CoRu2Ni (P-6m2) (keeping the MoRu2Ni lattice) was studied in DFT (PBE), where its total magnetic moment per atom equals 0.22 μB/atom.
Within DFT-LDA, HfTa2C3 (C2/m) is found to have a density of electronic states g(E) within roughly 0.4 eV on either side of the Fermi level of 0.285 states/eV per atom.
Within vdW-DF-cx, Sc3GaO6 (R32) (ordered, space group R32, 50% unlike pairs) (remark: doubtful: it includes the strain energy of another functional's geometry) is found to have an E_f of -3.33 eV atom⁻¹.
Ga5AlN6 (Cm) (under biaxial strain of +4.5% in the (100) plane) was studied in HSE06@PBE, where its calculated smallest direct gap equals 2.447 eV.